At the PBEsol with the coupling to phonons level, Cu2ScS4 in P-3m1 shows a Sommerfeld coefficient of 5.06 mJ/(mol K²).
According to PBEsol with the coupling to phonons, Cu2LaNaSb2 in P-6m2, no. 187 has a Sommerfeld coefficient of 4.77 mJ/(mol K²).
According to PBEsol with the coupling to phonons, GaLaSb2 in C2221, no. 20 has a Sommerfeld coefficient of 3.78 mJ/(mol K²).
According to PBEsol with the coupling to phonons, In3YTe4 in Pm-3m, no. 221 has a Sommerfeld coefficient of 12.63 mJ/(mol K²).